Computed values

H-containing C_Si complex near the SiO2/Si(001) interface (model no. 3), 3.6 Å from interface 1 on the Si side by r²SCAN (remark: one site in one model; not checked against measurements) -> binding energy (positive if bound) relative to interstitial H 8.3 Å into the Si (Fermi level at the VBM of Si) 0.86 eV, binding energy (positive if bound) relative to interstitial H 8.3 Å into the Si (Fermi level at mid-gap of Si) 1.24 eV, binding energy (positive if bound) relative to interstitial H 8.3 Å into the Si (Fermi level at the CBM of Si) 1.34 eV